Simulation summary

We ran r²SCAN+rVV10 on gamma-Fe2WO6 and found that its maximum local magnetic moment is 3.80 Bohr magnetons, its saturation magnetic polarisation Js is 0.00 T and its E(lowest non-FM order) − E(FM) is -164 meV per magnetic atom.
We ran r²SCAN+rVV10 on Sr2Mn4SbP3 (space group P4mm) and found that its net magnetization is 0.00 μB/atom.
We ran HSE06 on Ag1 Ba1 F1 Te1 (space group P4/nmm) and found that its calculated electronic band gap is 2.52 eV.
We ran HSE06 on Cl3 Ir1 Te6 (space group R-3c) and found that its calculated electronic band gap is 0.56 eV.
We ran r2SCAN on F8 Pb1 Zr1 (space group P-4) and found that its average volume per atom is 11.3 Å³/atom.
We ran r2SCAN on F6 Na1 V1 (space group R-3) and found that its density is 3.17 g/cm^3, its formation energy ΔEcp relative to the most competing phases is 38 meV per atom and its cohesive energy is 4.37 eV/atom.
When As1 Ba1 F1 Mn1 (space group P4/nmm) is calculated with r²SCAN+rVV10, the net magnetization is 0.00 μB/atom.
When Dy1 Pb1 Rh4 (space group P6_3mc) is calculated with r2SCAN, the average volume per atom is 17.3 Å³/atom.